Simulation summary

gaseous Al2Me6, name: trimethylaluminium dimer | ωB97M-V//ωB97X-D3(BJ) | vertical ionization energy: 9.61 eV | adiabatic ionization energy: 8.44 eV
glassy InGaZnO4, O atom (bonded to 1 In, 1 Ga and 2 Zn at 1.82 to 2.48 Å), melt-quench model no. 4, without defects | r2SCAN (remark: such values missed their lab check; a learned potential made the glass) | quadrupole coupling C_Q of ¹⁷O: -2.15 MHz | field-gradient asymmetry η: 0.68